Calculated properties

CdZn3Se4 (space group P-43m) by DFT-HSE06 → E_f -0.83 eV atom⁻¹
GaGeO3 (space group P-31m) by DFT-r2SCAN → E_f -1.82 eV atom⁻¹
lithium samarium molybdate (LiSmMo₂O₈) (space group P1) by DFT-HSE06 → E_f -2.42 eV atom⁻¹
ZnAlPS (space group R3m) by DFT-HSE06 → E_f -0.86 eV atom⁻¹
Ca3Ga2P4 (space group C2/c) by r²SCAN+rVV10 → E_f -1.05 eV atom⁻¹
AgBaSeF (space group P4/nmm) by DFT-r2SCAN → E_f -2.28 eV atom⁻¹
zirconium carbosulfide (Zr₂CS) (space group R3̄m) by DFT-r2SCAN → E_f -1.48 eV atom⁻¹
Mn₂O₄B (space group P2₁/c) by r²SCAN+U → E_f -2.31 eV atom⁻¹